Calculated properties

Calculations on cleavage through a sheet of P on N sites in the (10-10) plane of AlN (P63mc, No. 186) (hexagonal wurtzite, phosphorus at 1.62 atoms per nm² or 1 per 4 primitive cells in the plane, uncharged cell, to be split between atomic planes 1.79 Å apart exposing Al and N on both surfaces, P embedded in the host before separation) with r²SCAN yield a Bader charge on P of -2.28 e, a shortest phosphorus-aluminum distance of 2.184 Å and an elongation along the sheet normal of 0.13 Å.